Computed values

[rev-vdW-DF2] CH3NC(CH3)NCH2 on B-precovered Ru(10-15) (23.6 B/nm²), periodic surface cell of 1.35 square nanometres (remark: the surface itself rearranges; the search may have missed a lower arrangement of the layer): Bader net charge Q_ads = -1.35 e, adsorption-induced work function shift Δφ = -1.26 eV, highest harmonic wavenumber of the adsorbate = 3066 cm⁻¹
[r2SCAN+rVV10] SrO-terminated tetragonal SrTiO3(001), hydroxylated with 3.3 two-Sr-bridging OH and 3.3 lattice OH per nm², with O2 adsorbed, adsorbed as the whole molecule, 0.83 per square nanometre (remark: the real surface's reconstruction is left out; the surface is metastable, as it has a lower form): sum of the net atomic Bader charges over the adsorbate = -0.03 e, vacuum energy level shift on adsorption = -0.02 eV, unsigned net spin moment of the adsorbate by Hirshfeld population analysis = 1.96 Bohr magnetons
[rev-vdW-DF2] SiH2CH3/C54-TiSi2(111) (Si termination, Cl precoverage 10.3 nm⁻²), periodic surface cell of 1.36 square nanometres (remark: the surface itself rearranges; the layer rearranges into a lower form than its reference; the layer has a lower arrangement that the search missed; may include a further rebuilding of the surface): Bader net charge Q_ads = -0.15 e, adsorption-induced work function shift Δφ = -0.38 eV, highest harmonic wavenumber of the adsorbate = 3068 cm⁻¹
[r2SCAN+rVV10] adsorbed ethanol on the bare (111) surface of gold, adsorbed as the whole molecule, 0.86 per square nanometre (remark: the real surface's reconstruction is left out): sum of the net atomic Bader charges over the adsorbate = 0.03 e, ΔWF on adsorption = -0.51 eV
[rev-vdW-DF2] SiH2CH3* on Si-terminated RhSi(011) (MnP prototype, b < a < c) at a preadsorbed Cl coverage of 8.8 nm⁻², periodic surface cell of 1.58 square nanometres: Bader net charge Q_ads = 0.40 e, adsorption-induced work function shift Δφ = -0.24 eV, highest harmonic wavenumber of the adsorbate = 3083 cm⁻¹
[rev-vdW-DF2] Si2H6 adsorbed on the Si-precovered (13.7 nm⁻²), Co/Si-terminated (100) surface of CoSi, periodic surface cell of 1.17 square nanometres: Bader net charge Q_ads = -0.05 e, adsorption-induced work function shift Δφ = -0.02 eV, highest harmonic wavenumber of the adsorbate = 2147 cm⁻¹
[r2SCAN+rVV10] RuO4 over fluorinated c-In2O3(111) (bixbyite, 3.4 F_br per nm²), adsorbed as the whole molecule, 0.56 per square nanometre: sum of the net atomic Bader charges over the adsorbate = -0.11 e, vacuum energy level shift on adsorption = -0.03 eV
[rev-vdW-DF2] B adatom on the Mo(321) surface with an initial B areal density of 16.2 nm⁻², periodic surface cell of 1.11 square nanometres (remark: the search may have missed a lower arrangement of the layer): Bader net charge Q_ads = -0.14 e, adsorption-induced work function shift Δφ = 0.06 eV, highest harmonic wavenumber of the adsorbate = 891 cm⁻¹